DFT results

Compound	Space group	Functional	Result
monoclinic C$_6$H$_8$O$_3$	P2$_1$/c, monoclinic	r2SCAN+rVV10	electron effective mass 4.60 m_e
tetragonal GaPd$_5$P	P4/mmm, tetragonal	r2SCAN	mean Bader basin volume (Pd) 15.7 Å³; mean Bader basin volume (Ga) 12.2 Å³; mean Bader basin volume (P) 12.3 Å³
Tl2NbO3F	I4mm	r2SCAN+rVV10	field gradient Vzz (Nb) 4.90 ×10²¹ V/m²; field gradient's asymmetry (Nb) 0.00; quadrupole coupling size (Nb) 37.9 MHz; highest NQR line (Nb) 6.32 MHz; field gradient Vzz (F) 3.15 ×10²¹ V/m²; field gradient's asymmetry (F) 0.00
rhombohedral Zr$_3$PbCs$_2$O$_8$	R3m, rhombohedral	r2SCAN	electrons per atom (filled shells, Zr 4d) 1.8; band centre from the valence band top (filled shells, Zr 4d) -2.73 eV; electrons per atom (filled shells, O 2p) 5.0; band centre from the valence band top (filled shells, O 2p) -1.82 eV